| Compound | Case | Method | Result |
|---|---|---|---|
| second transition state in the aqueous oxidation of the Si-H bond of Si(OSiH3)2(SiH3)-H (a cluster model of silicon's native oxide) by peracetic acid with HF | 3 further explicit waters, etchant at 1 mol/L, its parts already together, multistep oxidation; at this point: H-O forms, Si-H breaks, O-O breaks and 2 H transfers | B3LYP-D4/C-PCM | internuclear distance of the scissile Si–H bond to the leaving group 1.585 angstrom; imaginary-mode frequency νi (magnitude) 487 cm^-1 |
| SiH2(OCH3)2(g) + SiH4(g) → 2 SiH3OCH3(g) | - | ωB97X-D3(BJ) | d(Si–H) of the new bond in the product 1.48 angstrom; MBO of the newly formed Si–H bond in the product 0.96; d(Si–O) of the new bond in the product 1.65 angstrom; MBO of the newly formed Si–O bond in the product 1.13; Hirshfeld charge on Si in the product 0.38 e |
| intermediate in the aqueous oxidation of the Si-H bond of SiH3-H by H2O2 with F⁻ | 3 further explicit waters, etchant at 1 mol/L, its parts already together, multistep oxidation; at this point: adduct | B3LYP-D4/C-PCM | internuclear distance of the scissile Si–H bond to the leaving group 1.496 angstrom; Si–O bond distance (new bond) 2.041 angstrom; angle θ between the newly formed bond and the bond to the leaving group (LG) 79 deg |
| reactant complex of the gas-phase reaction MoO2(acac)2 + SiH(NH2)3 → MoH(O)(OSi(NH2)3)(acac)2 | singlet; second reactant: a molecular model of a hydride on nitride; surface modeled: silicon nitride; acac: acetylacetonate | ωB97X-D3(BJ) | d(Si–H) for the bond broken by the reaction 1.49 angstrom; silicon-hydrogen bond order from Mayer analysis for the bond that the reaction breaks 0.94; r_Mo–H (bond formed during the reaction) 4.07 angstrom; Mo-H Mayer bond order (bond formed by the reaction) 0.00; r_Si–O (bond formed during the reaction) 3.59 angstrom; Si-O Mayer bond order (bond formed by the reaction) 0.00 |